DFT results

Task: estimate the TM result for Se2Br in C2/m, No. 12.
Answer: calculated E_g (direct) 1.071 eV